DFT results

We ran r2SCAN+D3 on iodine pentoxide (I2O5) (space group P-1) and found that its formation energy is -0.22 eV atom⁻¹. Experimentally, I2O5 (P21/c) has a formation enthalpy of -158.07 kJ/mol, or -0.23404 eV/atom (298 K).
We ran GGA-PBE on Fe5Rh9Sn5 (space group I-4) and found that its formation energy is -0.24 eV atom⁻¹.
When Cs2Hg3Te4 (space group P42/mcm) is calculated with r²SCAN, the formation energy is -0.60 eV atom⁻¹.
We ran r²SCAN on lithium molybdenum selenide (LiMo3Se3) (space group Pmna) and found that its formation energy is -0.73 eV atom⁻¹.